DFT results

r2SCAN predicts that interstitial O in a-InGaZnO₄ at a reduced density of 5.53 g/cm³ (at a site where it rests at charge 0 as a peroxide ion, with O bonded to Zn at 1.89 Å, In at 2.10 Å, and O bonded to Ga at 1.88 Å, Zn at 2.13 Å) (remark: a learned potential made the glass; not checked against measurements, and a related check on crystals missed; a single hole may be bound too weakly; one site in one model; includes a lasting rearrangement of the glass) has a (0/−) level's depth below the conduction band minimum of 0.64 eV, a (−/2−) level's depth below the conduction band minimum of 0.80 eV, an acceptor ionization energy (0/−) of 0.61 eV and a (−/2−) level relative to the valence band maximum of 0.45 eV.
HSE06 ΔSCF on r2SCAN+rVV10 geometries gives an O atom (in CO2; bonded to C) of reacted CO2 (inserted into a surface Si-Si bond) on OH- and H-passivated Si(100)-2×1 (one of each per dimer, OH lining one side of the row and H the other) (adsorbed at an areal density of 0.85/nm²) (remark: not checked against measurements; other products may be lower; less sure, as electrons probably drifted into a level that the hole pulls down) a ΔEB(O 1s) relative to C-bonded O in CO₂ gas of -5.42 eV.